With GGA-PBEsol, we obtain for Au substituting for Mg in CaMgAg5 (I-4m2) (1 in 4) a density of states within about 0.4 eV of the Fermi energy of 0.356 states/eV per atom.

With r²SCAN, we obtain for IrPtNi3Al5 (No. 99) a density of states within about 0.2 eV of the Fermi energy of 0.328 states/eV per atom.

With DFT-LDA, we obtain for the (11-20) surface of HgZn3S3Te (P3m1) (4.0 Å film) (remark: doubtful: it includes the strain energy of another functional's geometry) an E_surf of 0.30 J/m².

Calculations on Fe4NiAl3 (No. 65) with PET-OMat-S (machine-learned potential) (remark: doubtful: the cell and its end members may not have kept one structure) yield an alloy formation enthalpy from the Cmmm parent compounds Fe5Al3 and Ni5Al3 of 108.9 meV atom⁻¹.